Simulation summary

crystal  symmetry  system  method  result
Na2LaScSeS3  Pm, no. 6  -1% (010) biaxial strain  r²SCAN  lowest optical phonon frequency at Γ (imaginary shown as negative) 69.07 1/cm; mean clamped-ion dielectric constant 5.357; orientationally averaged refractive index in the long-wavelength limit 2.314
Mg3BN3  P63/mmc  +1.5% biaxial strain in the (0001) plane, other dimensions held  PBEsol  lowest optical phonon frequency at Γ (imaginary shown as negative) 50.75 1/cm
TiAs2O6F2  P-3, no. 147  -  rVV10  lowest optical phonon frequency at Γ (imaginary shown as negative) 91.02 1/cm
Sr3Ga2SnGe  Imm2, no. 44  -  PBEsol  lowest optical phonon frequency at Γ (imaginary shown as negative) 52.46 1/cm